First-principles data

formula	symmetry	system	functional	result	observed
rhombohedral Co4Fe3	R-3	-	DFT (r2SCAN)	heat of formation -0.2 eV per atom	-
tetragonal Cr2O4F	P4/n	gap: HSE06, wavelength: 193, thickness: 500	r2SCAN with independent particles and HSE06's gap	absorption coefficient at 193 nm 80.67 per μm; theoretical maximum solar cell efficiency for a film 500 nm thick 6.6 %; ε_∞ (IPA) 5.57; Abbe value 7.4	-
Lu2O2Te	P-3m1	-	DFT (r2SCAN)	D_calc 9.49 g cm⁻³; energy relative to competing phases 89 meV/atom; cohesive energy (E_coh) 6.40 eV per atom	-
Zn3GaAl5	P3m1	-	DFT (r2SCAN)	heat of formation 0.0 eV per atom	-
BeTe	F-43m	temperature: 900, bands: hse06, carriers: electrons, doping: 19	r2SCAN's bands fitted to HSE06's (with spin-orbit coupling)	E_g used (HSE06+SOC) 2.36 eV	-
RbZnP	P63/mmc	-	r2SCAN+rVV10	D_calc 3.93 g cm⁻³; cohesive energy (E_coh) 2.57 eV per atom	-
orthorhombic ReTaB (101)	Ima2	-	DFT (r2SCAN)	surface formation energy 3.2 J/m²	-
orthorhombic YB2C	Pbam	-	DFT (r2SCAN)	shear modulus G 148 GPa; Young's modulus E 350 GPa	-
wurtzite beryllia	-	-	DFT (r2SCAN)	heat of formation -3.0 eV per atom	formation enthalpy = -609.4 kJ/mol (bromellite, 298.15 K)
tetragonal ZnLa2BaS5	I4/mcm	-	DFT (PBEsol)	heat of formation -1.9 eV per atom	-
tetragonal Pd2LaAgO4	P4_2/mmc	temperature: 300	Boltzmann equation in PET-MAD, on a structure that the potential relaxed and DFT didn't	fractional contribution of the wave-like channel to κ_ph at room temperature from the BTE using a machine-learning potential (MLP) 8.57 %; relative contribution of four-phonon processes to the scattering of heat-carrying modes at room temperature, from the Boltzmann transport equation with a machine-learned potential 8.9 %; MFP below which phonons contribute 50% of κ_lat at room temperature (ML potential, BTE) 10.9 nm; BTE-calculated a-axis lattice thermal conductivity κ_L at room temperature using a machine learning potential (MLP) 1.97 W/(m K); κ_lat along the b axis at room temperature from the phonon Boltzmann equation with a machine-learned potential 1.97 W/(m K); κ_ph ∥ c (300 K, BTE, ML potential) 6.51 W/(m K)	-
Ba3HgCo2O6	C2	-	r2SCAN+U	average volume per atom 18 Å³ per atom	-
cubic GeV2O4	Fd-3m	temperature: 300	Boltzmann equation in r2SCAN+U	average frequency-normalised phonon broadening at room temperature from r2SCAN+U Boltzmann transport calculations 0.54 %; off-diagonal share of the phonon thermal conductivity at room temperature in an r2SCAN+U BTE calculation 1.36 %	-
ZnGa3	Cm	spin-orbit: if heavy	isotropic Eliashberg theory in r2SCAN	T_c (isotropic Migdal–Eliashberg) 1.0 K	-
trigonal LiSb3Te2	P-3m1	-	r2SCAN+rVV10	heat of formation -0.3 eV per atom	-
orthorhombic Zn7Ba3O10	Cmc2_1	-	DFT (r2SCAN)	electronic contribution to the dielectric constant 4.21; min ω_opt(Γ) 25 cm-1; highest Γ-point phonon frequency including LO–TO splitting 662 cm-1; average frequency of the IR-active modes 188 cm-1	-